Task: estimate the r²SCAN result for Pd2ZnTl (I4/mcm, no. 140).
Answer: ΔEf -0.28 eV atom⁻¹

Q: What does r²SCAN give for AuPb2 (Pnma)?
A: The mass per unit volume is 11.84 g/cm³, the E_hull (compound itself excluded from the hull) is 40 meV/atom, the cohesive energy (E_coh) is 3.06 eV atom⁻¹ and the density of states at the Fermi energy is 0.44 per eV per atom.

Q: What does PBEsol give for CoCrTe (F-43m, no. 216)?
A: The magnetization M is 1.00 μ_B/atom.

Task: estimate the r²SCAN result for NbCoSi (F-43m, no. 216).
Answer: mass per unit volume 6.81 g/cm³, E_hull (compound itself excluded from the hull) 66 meV/atom and cohesive energy (E_coh) 5.90 eV atom⁻¹

Task: estimate the r2SCAN+U result for LuAc2WO6 (P21/c, no. 14).
Answer: highest magnetic moment on any atom 1.49 Bohr magnetons, μ0M 0.00 T and E(lowest non-FM order) − E(FM) -6.4 meV per magnetic atom

Task: estimate the r²SCAN result for MnRhIr (P4/mmm) (transition: Néel).
Answer: magnetic disordering energy 222 meV per spin, proportion of spin magnitude preserved under magnetic disorder 101 % and P(spin-disordered) − P(spin-ordered) 2.3 GPa

Experimentally, Mn3Si (D0_3, Fm-3m) has an ordered moment of 1.72 μB (for Mn, 4.2 K, C site).
Q: What does PBE give for Mn3Si (P63/mmc, no. 194)?
A: The highest magnetic moment on any atom is 1.70 Bohr magnetons, the μ0M is 0.00 T, the magnitude of the spin polarisation of the Fermi-level density of states is 0.0 % and the E(lowest non-FM order) − E(FM) is -71 meV per magnetic atom.

Q: What does r2SCAN+rVV10 give for Rb2BaMo2O8 (R-3m, no. 166)?
A: The G-modulus is 17 GPa and the Young's modulus E is 46 GPa.

Task: estimate the PBE result for ZrVSi (P4/nmm, no. 129).
Answer: ΔEf -0.76 eV atom⁻¹

Task: estimate the PBE result for NaYIn2F6 (Fm-3m, no. 225).
Answer: mass per unit volume 4.19 g/cm³, E_hull (compound itself excluded from the hull) 78 meV/atom and cohesive energy (E_coh) 4.49 eV atom⁻¹

Task: estimate the r²SCAN result for LaNi3Cu2As3 (Cmcm, no. 63).
Answer: mass per unit volume 8.02 g/cm³, cohesive energy (E_coh) 4.34 eV atom⁻¹ and density of states at the Fermi energy 0.56 per eV per atom

Task: estimate the r2SCAN+U result for Rb2CaCrF6 (I41md, no. 109).
Answer: mass per unit volume 3.81 g/cm³